* LaNi2Ga5 (space group Immm): DFT-r2SCAN real permittivity ε′ at 633 nm -2.3, imaginary permittivity ε″ at 633 nm 23
* Ca2Ir2In3Ge (space group Cm): DFT-r2SCAN real permittivity ε′ at 633 nm -3.0, imaginary permittivity ε″ at 633 nm 13
* ordered YSn0.5Si0.5 (space group Amm2): DFT-r2SCAN real permittivity ε′ at 633 nm 7.6, imaginary permittivity ε″ at 633 nm 12
* VGaAl2 (space group I-4m2): DFT-r2SCAN real permittivity ε′ at 633 nm 17, imaginary permittivity ε″ at 633 nm 22
* La2Pd5Si2 (space group P4/mmm): DFT-r2SCAN real permittivity ε′ at 633 nm -4.2, imaginary permittivity ε″ at 633 nm 23
* Sc5Rh2Al4 (space group Pbam): DFT-r2SCAN real permittivity ε′ at 633 nm -0.06, imaginary permittivity ε″ at 633 nm 19
* Ni2GeP (space group Pnma): DFT-r2SCAN real permittivity ε′ at 633 nm -6.4, imaginary permittivity ε″ at 633 nm 20
* LaIrAl2 (space group R-3m): DFT-r2SCAN real permittivity ε′ at 633 nm -2.3, imaginary permittivity ε″ at 633 nm 11